Simulation summary

Formula; Space group; Functional; Distance to the convex hull [meV per atom]; Cohesive energy per atom [eV/atom]; Mass density [g/cm3]; Formation energy with SOC [eV/atom]
C18H14AuCl2PS; No. 2; r2SCAN+rVV10; 168; 5.02; 2.16; -0.035